compound, symmetry, functional, remark, result
Mg₂NiPd, Fm-3m, MS2, -, formation energy -0.36 eV per atom
GdScCu₂O₂Te₂, P4mm, MACE-MPA-0 (machine-learned potential), without LO-TO splitting, highest zone-center phonon frequency 455 cm⁻¹